DFT-PBEsol run on hexagonal U3Ru2NiAl3 (space group P-62m, #189) finished: net magnetic moment = 0.50 μB per atom
TM run on cubic NbMnRuGa (space group F-43m, #216), (001)-plane biaxial strain: -1.5% finished: net magnetic moment = 0.23 μB per atom